DFT results

Compound & Space group & System & measured & Theory & Remark & Result \\
\hline
tetragonal Y$_{2}$Ag$_{2}$Sn & P4/mbm & (100) slab, 15.2 Å film & - & HSE06 & - & average DOS within approximately ±0.2 eV of the Fermi level 0.620 states/eV per atom \\
BaSrAg2Zn2 & P-3m1 & neutral Sr vacancy, 24-atom cell & - & r2SCAN & - & average DOS within approximately ±0.4 eV of the Fermi level 0.620 states/eV per atom \\
BeCd2O3 & Cmc21 & (110) surface, 5.0 Å film & - & r2SCAN+D3(BJ)-ATM & - & surface energy per unit area 1.5 J m⁻² \\
tetragonal LiCu$_{3}$Cl$_{4}$ & I$\bar{4}$2m & - & - & SOGGA & - & m$_{e}$* 0.31 m_e \\
δ-Pd2Al3 & P-3m1 & - & - & HSEsol & - & average DOS within approximately ±0.4 eV of the Fermi level 0.203 states/eV per atom \\
tetragonal Co$_{2}$AgAl$_{3}$ & P4/mmm & - & - & MACE-MPA-0 (machine-learned potential) & - & cell volume per atom 13 Å^3/atom \\
tetragonal VNi$_{6}$In & P4/mmm & neutral Ni on the vanadium site, 32-atom cell, from the pure elements & - & r2SCAN & - & formation energy E$_{f}$ 1.6 eV \\
tetragonal Hf$_{2}$TiNi & P4/mmm & (110) slab, 8.8 Å film & - & r2SCAN+rVV10 & - & workfunction 4.0 eV \\
monoclinic Ta$_{3}$Mo & P2$_{1}$/m & (100) slab, 10.6 Å film & - & r2SCAN+SOC & - & average DOS within approximately ±0.2 eV of the Fermi level 0.980 states/eV per atom \\
tetragonal Mg$_{4}$GaSn & P4/mmm & (101) slab, 15.2 Å film & - & OFR2 & doubtful & average DOS within approximately ±0.2 eV of the Fermi level 0.385 states/eV per atom \\
trigonal Mo$_{2}$PtC & P$\bar{3}$m1 & S-for-C substitution, 1 in 9 & - & SOGGA & - & average DOS within approximately ±0.4 eV of the Fermi level 0.752 states/eV per atom \\
hexagonal Nb$_{4}$AuSiC$_{2}$ & P$\bar{6}$m2 & neutral missing C atom, 32-atom cell, from the pure elements & - & PBEsol & - & formation energy E$_{f}$ 2.4 eV \\
NbIr & - & (001)-cut slab, about 10 Å thick, with Ta for the outermost Nb & - & HSE06 & - & calculated E$_{gap}$ 0.0 eV \\
triclinic Sn$_{3}$Ge$_{6}$Si$_{14}$P & P1 & middle pair & - & r2SCAN & - & a-axis length 10.52 Å; b-axis length 10.52 Å; c-axis lattice parameter 11.25 Å; shortest P–P distance 3.717 Å \\
triclinic In$_{5}$Al$_{2}$P$_{7}$ & P1 & Zn-for-In substitution (site 2 of 5), 1 in 10 & - & r2SCAN & - & substitution energy E$_{sub}$ 0.8 eV \\
monoclinic BaBOF$_{3}$ & P2$_{1}$/c & H-for-F substitution (site 2 of 3), 1 in 24 & - & HSE06 & - & a-axis length 4.695 Å; b-axis length 15.57 Å; c-axis lattice parameter 4.404 Å; average bond length at the dopant site (14 nearest neighbors) 3.051 Å; relative change in mean atomic volume 0.147 % \\
TiCu3Zn4 & P4/mmm & Mn substituting for Cu (site 2 of 3), 1 in 12 & - & r2SCAN & - & a-axis length 3.860 Å; c-axis lattice parameter 7.049 Å; average bond length at the dopant site (12 nearest neighbors) 2.654 Å; relative change in mean atomic volume -0.674 % \\
MgY3Ag4 & P4/mmm & neutral Mg vacancy, 32-atom cell, from the pure elements & - & r2SCAN & - & formation energy E$_{f}$ 1.8 eV \\
1T-PtSe2 & P-3m1 & - & - & GFN1-xTB (tight binding) & - & average DOS within approximately ±0.4 eV of the Fermi level 0.356 states/eV per atom \\
tetragonal CeNi$_{2}$Si$_{2}$ & I4/mmm & (100) slab, 4.0 Å film & - & HISS & - & average DOS within approximately ±0.2 eV of the Fermi level 0.969 states/eV per atom \\
Ni & Fm-3m & neutral Ni interstitial, 27-atom cell & - & r2SCAN & - & largest atomic shift in the host crystal 0.326 Å \\
rhombohedral YCo$_{2}$Zn & R3m & (11$\bar{2}$0) slab, 4.0 Å film & - & PBEsol+SOC & - & average DOS within approximately ±0.2 eV of the Fermi level 1.065 states/eV per atom; largest on-site spin moment 1.149 μ_B; maximum absolute site-resolved orbital moment m$_{orb}$ 0.066 μ_B \\
Se & Pm-3m & (111) surface, 9.7 Å film & Se (P3121): mean surface energy = 0.291 J/m² (sessile drop) & vdW-DF3-opt1 & - & surface energy per unit area 0.4 J m⁻² \\
cubic NaBi$_{2}$ & Fd$\bar{3}$m & K-for-Na substitution, 12.5% K & - & AM05 & doubtful & average DOS within approximately ±0.4 eV of the Fermi level 0.292 states/eV per atom \\